baddeleyite-type HfO2, chromium substituting for hafnium (Cr(Hf)), overall spin moment 3 μB when the defect charge is -1, 4 μB when it is -2
functional: DD-r2SCAN
remark: such values missed their lab check
E(q = -1, Req of q = -2) − E(q = -1, Req of q = -1): 2.17 eV
E(q = -2, Req of q = -1) − E(q = -2, Req of q = -2): 1.40 eV